DFT results

1. wurtzite ZnO in P63mc, Ir_{Zn} center, charge +1, spin 1, about Cs symmetry, nucleus: Ir with 5 O at 2.01 to 2.14 Å, part of the defect and with the most spin: PBEsol on HSE06 geometries (remark: transition-metal guests' couplings missed their lab check; the orbital term is left out, and may be large; the isotropic part lacks core polarization) anisotropic ¹⁹³Ir hyperfine constant b (A∥ = a + 2b) -20.1 MHz
2. m-HfO2, Ir_{Hf} center, charge 0, spin 1/2, about C1 symmetry, nucleus: Ir with 6 O at 1.94 to 2.13 Å, part of the defect and with the most spin: PBEsol on HSE06 geometries (remark: transition-metal guests' couplings missed their lab check; the orbital term is left out, and may be large; the isotropic part lacks core polarization) anisotropic ¹⁹³Ir hyperfine constant b (A∥ = a + 2b) -18.9 MHz